Computed values

r2SCAN run on trinickel silicide (Ni3Si) [Pm-3m], partner: Zn(0001), face: (1 0 0) finished: work of adhesion to Zn(0001) by r2SCAN = 3.18 J/m², wetting ratio with Zn(0001) by r2SCAN = 4.08